compound	symmetry	case	theory	result
Y$_{8}$Cu$_{7}$MgO$_{20}$	P1	-	r2SCAN+U	calculated electronic band gap 1.70 eV
LiCaN	Pca21	-	HSE06	calculated electronic band gap 2.51 eV
ordered Mg$_{0.75}$Hg$_{0.25}$S	P$\bar{4}$3m	-	PBEsol, with HSE06's band energies	percentage of n-type resistivity due to acoustic-phonon scattering, rounded to the nearest 5% 5 %; electron momentum relaxation time 29 fs; μ$_{e}$ (best axis, full e–ph matrix elements) 210 cm²/(V s); absolute value of the Seebeck coefficient S at n = 10¹⁸ cm⁻³ (n-type, same model) 270 μV/K; n-type density-of-states effective mass from HSE06 bands 0.23 mₑ; relative contribution of acoustic modes to the resistivity of holes, to the nearest 5% 20 %
PtAl$_{2}$V$_{2}$Te$_{7}$	R3m	-	r2SCAN+D4	total magnetic moment per atom 0.00 μB per atom
stannite-type Ag$_{2}$ZnSnS$_{4}$(1 1 2)	-	-	r2SCAN	specific surface energy 0.49 J/m2
BeFeGeO4	R3	-	r2SCAN+U	total magnetic moment per atom 0.00 μB per atom
PdSiS	P2$_{1}$3	-	r2SCAN+rVV10	formation energy per atom -0.54 eV atom⁻¹
CuPN2	R-3m	-	r2SCAN	ρ 5.69 g/cm3; E$_{compound}$ − E$_{competing}$ phases 163 meV per atom; atomization energy per atom 4.33 eV atom⁻¹
LaMg2Bi2	P-3m1	-	r2SCAN+rVV10	current spin polarization P (majority minus minority) 0.00 %; root-mean-square band velocity at E$_{F}$ 4.96 10⁵ m/s; smallest principal plasma frequency 1.14 eV; ρλ 24.7 10⁻¹⁶ Ω m²; resistivity–mean free path product along the most favorable axis 17.4 10⁻¹⁶ Ω m²; highest ρλ among the transport axes 164.6 10⁻¹⁶ Ω m²
rutile (TiO$_{2}$)	-	-	r2SCAN+U with the gap of HSE06, with independent particles	imaginary part of the film's refractive index at 248 nm 1.53; n (film, λ = 248 nm) 3.09
Tl$_{2}$NbS$_{2}$	P6$_{3}$/mmc	-	vdW-DF-cx	cell volume per atom 22.9 Å³/atom
MgGa(CN$_{2}$)N	P3m1	-	r2SCANh, of the electrons alone, at long wavelengths	birefringence 0.172; index of refraction (n) 1.940
PdPt$_{3}$In$_{4}$	R3	-	r2SCAN+rVV10	rigidity modulus 39 GPa; E 109 GPa
Sr$_{3}$Ge$_{2}$P$_{2}$	P2$_{1}$/m	-	r2SCAN+rVV10	current spin polarization P (majority minus minority) 0.00 %; root-mean-square band velocity at E$_{F}$ 4.68 10⁵ m/s; smallest principal plasma frequency 0.46 eV; ρλ 61.2 10⁻¹⁶ Ω m²; resistivity–mean free path product along the most favorable axis 21.5 10⁻¹⁶ Ω m²; highest ρλ among the transport axes 838.3 10⁻¹⁶ Ω m²
BPH2	P3m1	-	r2SCAN+rVV10	bulk modulus 41 GPa
Sc$_{2}$Ti$_{2}$O$_{7}$	Fd$\bar{3}$m	-	r2SCAN	formation energy per atom -3.48 eV atom⁻¹
ZnGaSbTe	Pmc21	temperature: 600, bands: hse06, carriers: electrons, doping: 19	perturbation theory (r2SCAN)	AMSET input high-frequency relative permittivity 11.2
ordered ZnTe$_{0.5}$S$_{0.5}$	Cm	-	r2SCAN	cell volume per atom 23.8 Å³/atom
WO$_{3}$	Pbcm	-	AMSET without the carriers' screening of phonons (r2SCAN's bands fitted to HSE06's, with spin-orbit coupling)	n-type carrier mobility at 900 K computed with AMSET 11 cm²/(V s); AMSET-calculated power factor (PF) at 900 K, maximised over electron concentration 8.0 μW/(cm K²); AMSET-predicted Seebeck coefficient α at 900 K for 10¹⁹ cm⁻³ electron doping -397 μV/K; maximum figure of merit zT under electron doping at 900 K using an assumed lattice thermal conductivity 0.50; AMSET electron mobility along the second-best axis at 900 K 12 cm²/(V s); polar optical phonon scattering rate of electrons in the pure crystal at 900 K 315.3 per ps
RbLuZnF$_{6}$	Imma	-	PBE0	electronic contribution to the dielectric constant 1.93; wavenumber of the lowest optical phonon at the Γ point -33 cm⁻¹; highest zone-centre phonon wavenumber with the longitudinal-optical (LO) correction 542 cm⁻¹
Pb5Te	Imm2	-	r2SCAN	formation energy per atom 0.01 eV atom⁻¹
ZnN$_{2}$O$_{2}$F$_{4}$	C2/m	-	HSE06+D3	total magnetic moment per atom 0.00 μB per atom
CuAg$_{2}$Zn$_{3}$	P$\bar{6}$2m	-	r2SCAN	cell volume per atom 14.6 Å³/atom
Ca4YIr	I4/m	-	r2SCAN	width of the energy window where the principal components of Re ε differ in sign 0.00 eV; chroma √(a*² + b*²) 14; CIE 1976 lightness (L*) 79; a* (CIE 1976 L*a*b*) 5; CIELAB yellow-blue coordinate b* 13; minimum ħω_p over polarizations 2.55 eV